[r2SCAN+rVV10] InLaSb in No. 12, NSP calculation: energy of formation = -0.96 eV/atom
[r2SCAN meta-GGA] Na₅O₄Tl in No. 61: depth of the self-trapped hole's level = 1.39 eV, hole self-trapping energy = 0.55 eV
[r2SCAN meta-GGA] Cu₂K₄STe₂(111) surface in No. 60 (remark: perhaps lowered by a distortion): surface energy = 0.25 J/m2
[r2SCAN meta-GGA] Ga₂GeMgP₄ in No. 121: energy of formation = -0.45 eV/atom
[r2SCAN+rVV10] CsSSe in No. 2: energy above competing phases = 41 meV/atom
[r2SCAN+U] NiO₂₄Ti₁₁ in No. 71: density = 4.34 g/cm³, energy above competing phases = 43 meV/atom
[r2SCAN+rVV10] K₂PdTe₂ in No. 71: shear modulus = 11 GPa, Young's modulus = 30 GPa
[r2SCAN meta-GGA] F₄₈Mn₁₆Sr₇Zn in No. 157: density = 3.74 g/cm³, energy above competing phases = 61 meV/atom, cohesive energy = 4.71 eV/atom
[r2SCAN+rVV10] Se₃Zr₂ in No. 12: bulk modulus = 75 GPa
[r2SCAN+rVV10] GaMg₂Rh(311) surface in No. 225 (remark: perhaps lowered by a distortion): surface energy = 0.99 J/m2
[GGA-PBEsol] AgLa₂O₁₁Sb₃ in No. 201: volume = 13.0 Å³/atom
[r2SCAN meta-GGA] Ca₄NbO₄ in No. 139: surface energy of the lowest termination of the easiest face = 0.78 J/m²
[a fit to the RPA's screening (on r2SCAN's bands)] CdSiSb2 in I-42d: inverse range of the screening = 1.14 Å⁻¹
[r2SCAN meta-GGA] Co₅Fe₄LaSi₄ in No. 140: shear modulus = 77 GPa, Young's modulus = 198 GPa
[r2SCAN+U] Ba3Fe2O6 in I4/mmm, interstitial O: binding energy of one added O atom = 0.64 eV, volume that one added O atom takes up = 1.7 Å³, change of the cell's net moment with one O atom added = 0.00 μB, size of the change of volume on adding one O atom = 1.7 Å³
[r2SCAN meta-GGA] CoNi₂₈Pr₇Ru₆ in No. 174 (remark: 4f moments left out; the magnetic order is undecided): largest atomic moment = 1.96 μB, magnetisation = 0.35 T, size of the spin polarisation at Fermi level = 26 %, lead of parallel spins over the best other order = 3.2 meV per magnetic atom